{"formula": "VSbS2", "sg": "C2/c", "xc": "r²SCAN", "vanadium electric field gradient (V_zz) [×10²¹ V/m²]": -4.24, "asymmetry parameter η of the V EFG tensor": 0.52, "modulus of the vanadium nuclear quadrupole coupling e²Qq/h [MHz]": 5.33, "highest zero-field quadrupole resonance frequency of the V nuclei [MHz]": 1.11, "antimony electric field gradient (V_zz) [×10²¹ V/m²]": 26.3, "asymmetry parameter η of the Sb EFG tensor": 0.07}
{"formula": "MnPt4Al3", "sg": "R-3m", "xc": "r²SCAN", "number of electrons in occupied 3d states per Mn atom": 5.5, "manganese 3d band centre (filled states only, Fermi level at zero) [eV]": -3.45, "number of electrons in occupied 5d states per Pt atom": 9.1, "platinum 5d band centre (filled states only, Fermi level at zero) [eV]": -4.18, "number of electrons in occupied 3p states per Al atom": 2.3, "aluminum 3p band centre (filled states only, Fermi level at zero) [eV]": -4.93}
{"formula": "YScSe3", "sg": "Cmcm", "xc": "HSE", "theoretical E_g [eV]": 0.90}
{"formula": "Ca2Ni4SnGe3", "sg": "P-4m2", "xc": "r²SCAN", "absorption cross section per unit volume of a small sphere in water from 400 to 700 nm [μm²/μm³]": 28, "absorption cross section per unit volume of a small sphere in water from 700 to 1350 nm [μm²/μm³]": 5.3}
{"formula": "Gd2ZnPo2O6(SO4)2", "sg": "P-1", "xc": "HSE", "theoretical lowest direct bandgap [eV]": 5.65, "theoretical electronic band gap E_g with SOC included [eV]": 4.91}
{"formula": "Nb6VW2", "sg": "C2/m", "xc": "r²SCAN", "shear modulus G [GPa]": 38.1, "E [GPa]": 107, "Poisson ratio": 0.41, "mass per unit volume [g cm⁻³]": 10.6, "B [GPa]": 199, "elastic anisotropy (universal index)": 1.3}
{"formula": "La8P3Se5", "sg": "R-3m", "xc": "r2SCAN+rVV10", "average net Bader charge per La atom [e]": 1.61, "average net Bader charge per P atom [e]": -1.89, "average net Bader charge per Se atom [e]": -1.45}
{"formula": "PSeAt", "sg": "P21/c", "xc": "r2SCAN+rVV10", "phosphorus electric field gradient (V_zz) [×10²¹ V/m²]": -7.83, "asymmetry parameter η of the P EFG tensor": 0.13, "selenium electric field gradient (V_zz) [×10²¹ V/m²]": -41.9, "asymmetry parameter η of the Se EFG tensor": 0.57, "astatine electric field gradient (V_zz) [×10²¹ V/m²]": 190, "asymmetry parameter η of the At EFG tensor": 0.12}
{"formula": "AgCu2AsTe4", "sg": "I-42m", "xc": "r2SCAN+rVV10", "volume per atom [Å^3/atom]": 27.5}
{"formula": "Ac5Ru2O12", "sg": "C2/m", "xc": "r²SCAN", "maximum local spin magnetic moment μ_spin within a sphere [μB]": 1.33}
{"formula": "MnAsO2", "sg": "P-1", "xc": "HSE", "theoretical E_g [eV]": 0.00}
{"formula": "Gd3TaO7", "sg": "P-1", "xc": "r²SCAN", "average net Bader charge per Gd atom [e]": 2.17, "average net Bader charge per Ta atom [e]": 3.04, "average net Bader charge per O atom [e]": -1.36}
{"formula": "Sr3PbNiO6", "sg": "R-3c", "xc": "r2SCAN+U", "effective mass of conduction electrons within the a–b plane [m₀]": 0.50, "electron effective mass along c [m₀]": 0.33}
{"formula": "Ca2ScRh4As3", "sg": "P-4m2", "xc": "r²SCAN", "plasma energy [eV]": 2.66, "Fermi velocity v_F (rms) [×10⁵ m/s]": 3.33, "resistivity–mean free path product (ρλ) [×10⁻¹⁶ Ω m²]": 24.4, "minimum plasma energy ħω_p [eV]": 2.53, "maximum Drude plasma frequency [eV]": 2.91, "product of bulk resistivity and mean free path (ρ_0λ) along the optimal axis [×10⁻¹⁶ Ω m²]": 22.1}
{"formula": "Ti2Pt9Sn", "sg": "P4/mmm", "xc": "r²SCAN", "number of electrons in occupied 5p states per Sn atom": 2.6, "tin 5p band centre (filled states only, Fermi level at zero) [eV]": -5.49}
{"formula": "KLiFe2I8", "sg": "C2/m", "xc": "r2SCAN+U+rVV10", "theoretical E_g [eV]": 1.30}